| crystal | space group | functional | formation energy [eV per atom] |
|---|---|---|---|
| KPaS3 | R-3 | r2SCAN+rVV10 | -1.78 |
| C2H7N3S | P2_1/c | r2SCAN+rVV10 | -0.13 |